| formula | space group | system | method | remark | result | experiment |
|---|---|---|---|---|---|---|
| In4GaN5 | R-3m | - | DFT (PBEsol) | doubtful: the gap is so narrow that the bands may be inverted | mh* (harmonic average over directions) 0.603 m₀ | - |
| HfSnS2Se2 | P-3m1 | - | rev-vdW-DF2 | - | mh* (harmonic average over directions) 0.327 m₀ | - |
| Cs2Li4WO6 | P-3m1 | - | r2SCAN meta-GGA | - | mh* (harmonic average over directions) 2.070 m₀ | - |
| PbHgS2 | P21/m | - | HLE16 | - | mh* (harmonic average over directions) 1.131 m₀ | - |
| CoAsO4 | C2/m | - | r2SCAN+rVV10 | doubtful | mh* (harmonic average over directions) 3.754 m₀ | - |
| HfAl2F8 | C2/m | - | TM | - | mh* (harmonic average over directions) 1.946 m₀ | - |
| LaHfPO6 | P312 | on the lattice of LaHfSbO6 | HSE12s | doubtful | mh* (harmonic average over directions) 3.684 m₀ | - |
| Cd2HgS2Te | I-4m2 | - | AK13 | - | mh* (harmonic average over directions) 0.374 m₀ | - |
| RbAsS3 | Immm | - | r2SCAN meta-GGA | doubtful | mh* (harmonic average over directions) 1.095 m₀ | - |
| Sn2GeSiO8 | I-4 | on the lattice of Ti2GeSiO8 | DFT (PBEsol) | doubtful | mh* (harmonic average over directions) 6.457 m₀ | - |
| Ca6STeSe4 | C2/m | - | optPBE-vdW | - | mh* (harmonic average over directions) 0.447 m₀ | - |
| LiTiNO | Pmmn | - | DFT-LDA | - | mh* (harmonic average over directions) 0.377 m₀ | - |
| 4H-zinc sulfide | - | +5.4% shear strain between [0001] and [1-100] | r2SCAN meta-GGA | - | mh* (harmonic average over directions) 0.471 m₀; total energy per atom referenced to zero strain 5.460 meV per atom; shear stress σs 1.642 GPa | unstrained ZnS (phase not stated): hole mass 0.59 m_e |
| ZrTi3Ni4In2Sb2 | C2 | - | r2SCAN meta-GGA | - | mh* (harmonic average over directions) 0.854 m₀ | - |
| C18H14O2Se2 | P-1 | -0.75% biaxial strain in the (010) plane | r2SCAN+rVV10+SOC | doubtful | mh* (harmonic average over directions) 1.319 m₀ | - |
| CH3N3O2Se | P-1 | -0.8% biaxial strain in the (010) plane | HISS | doubtful | mh* (harmonic average over directions) 3.480 m₀ | - |
| CsAlAsH | P3m1 | +0.8% biaxial strain in the (0001) plane | SCAN | - | mh* (harmonic average over directions) 1.069 m₀; total energy per atom referenced to zero strain 0.854 meV per atom; avg. in-plane stress (+ = tension) 0.724 GPa | - |
| AgP2BiSe6 | - | sheet | DFT (PBEsol) | - | mh* (harmonic average over directions) 0.880 m₀ | - |
| Sb4SeSTe4 | Pm | - | OFR2 | doubtful: the gap is so narrow that the bands may be inverted | mh* (harmonic average over directions) 0.180 m₀ | - |
| orthorhombic yttrium orthoaluminate | - | +1% biaxial strain in the (100) plane | LMBJ | doubtful | mh* (harmonic average over directions) 1.281 m₀ | - |
| γ-magnesium hydride | Pbcn | +1.6% uniaxial strain along [010] | vdW-DF-cx | - | mh* (harmonic average over directions) 1.248 m₀ | - |
| hemusite (Cu6SnMoS8) | - | - | DFT (PBEsol) | - | mh* (harmonic average over directions) 0.371 m₀ | - |
| Mg4ZnS5 | R3m | +1.5% uniaxial strain along [11-20] | DFT (PBEsol) | - | mh* (harmonic average over directions) 0.646 m₀; total energy per atom referenced to zero strain 0.840 meV per atom; σ (uniaxial, tension positive) 0.834 GPa | - |
| MgPb4SSe4 | I4/m | at 1.5 GPa | DFT (PBEsol) | - | mh* (harmonic average over directions) 0.165 m₀ | - |